With transition-state theory on optB88-vdW//r2SCAN+rVV10, we obtain for the reaction C2H5S* → C2H4 + S* + H* at a full inhibitor layer of ethanethiol (bound by EtSH + OH* → C2H5S* + H2O; 4.5 per nm²) on amorphous Al2O3 with 7.2 OH per nm² (1.11 nm² cell) (remark: r2SCAN+rVV10 missed its lab check on layers' densities and losses; one patch of a glass that a learned potential made; the slab has a lower form; with estimated vibrations) a log10 of the rate constant of the forward reaction in s⁻¹ (250 °C) of -8.2. Calculations on the reaction C6H13S* → C6H12 + S* + H* at a full inhibitor layer of hexanethiol (bound by HexSH + OH* → C6H13S* + H2O; 4.2 per nm²) on amorphous HfO2 with 6.7 OH per nm² (1.19 nm² cell) with transition-state theory on rev-vdW-DF2//r2SCAN+rVV10 (remark: r2SCAN+rVV10 missed its lab check on layers' densities and losses; one patch of a glass that a learned potential made; with estimated vibrations) yield a log10 of the rate constant of the forward reaction in s⁻¹ (250 °C) of -5.8. With transition-state theory on optB88-vdW//r2SCAN+rVV10, we obtain for the reaction C2F3O2* → C2F3O* + O* at a full inhibitor layer of CF3COOH (bound by CF3COOH → C2O2F3* + ½ H2; 6.1 per nm²) on bare (111) face of copper (cell footprint 1.48 nm²) (remark: r2SCAN+rVV10 missed its lab check on layers' densities and losses; other bonds change too) a log10 of the rate constant of the forward reaction in s⁻¹ (250 °C) of -8.8.